Computed values

When PbGeSn2S2Se2 [#123] (m/n superlattice, m = 1, n = 1) is calculated with PET-OMat-S (machine-learned potential), the bulk elastic modulus is 53 GPa.
We ran DFT (PBEsol) on Cu2ClBr [#26] and found that its calculated E_gap is 0.5 eV.
When CoNiTe4 [#164] (m/n superlattice, m = 1, n = 1) is calculated with DFT (PBE) (remark: doubtful: it includes the strain energy of another functional's geometry), the enthalpy of formation is -0.2 eV atom⁻¹.
We ran DFT (r2SCAN) on CeCuSn [P63/mmc] (remark: doubtful: the average over energy may be far from the value at the Fermi level itself, and can even change the other way) and found that its density of states within about 0.4 eV of the Fermi energy is 1.086 states/eV per atom and its degree of spin polarisation around E_F is 75.45 %.
When ScTlSeS [#11] (m/n superlattice, m = 2, n = 2) is calculated with PET-OMat-S (machine-learned potential), the polycrystalline shear modulus in the Voigt-Reuss-Hill approximation is 25.26 GPa, the Hill Young's modulus E_H is 63.94 GPa, the ν_VRH is 0.266, the longitudinal sound speed in the polycrystalline material is 3.644 km/s, the transverse elastic wave velocity in the polycrystal is 2.059 km/s and the θ_D from elastic constants is 232.8 K.
We ran DFT (PBEsol) on TmFe2Ge2 [#139] and found that its maximum spin magnetic moment on a single atom is 1.321 Bohr magnetons.
We ran hybrid DFT (HSE06) on KSnP [#186] and found that its calculated E_gap is 1.5 eV.
We ran DFT (PBEsol) on KNaLi2Te2 [Pccm] (2 + 2 superlattice) and found that its mass density is 3.414 g cm⁻³, its average nearest-neighbour interatomic distance is 2.977 Å, its a-axis lattice constant is 7.475 Å, its lattice constant b is 13.07 Å, its cell length c is 6.596 Å and its K–neighbour distance averaged over the 9 closest atoms is 3.466 Å.
We ran DFT (PBEsol) on RbNaLi2Se4 [#187] (m/n superlattice, m = 1, n = 1) and found that its cell volume per atom is 25 Å³/atom.
We ran DFT (PBE) on Mo4NiPtAg2 [Pmm2] (1 + 1 superlattice) and found that its Ni–neighbour distance averaged over the 12 closest atoms is 2.761 Å.
We ran DFT (PBEsol) on TiSiO4 [Cmmm] and found that its harmonic mean of the directional hole effective masses is 1.688 mₑ.
We ran DFT (r2SCAN) on Th2N2BrCl [#99] (m/n superlattice, m = 1, n = 1) and found that its bulk elastic modulus is 64 GPa.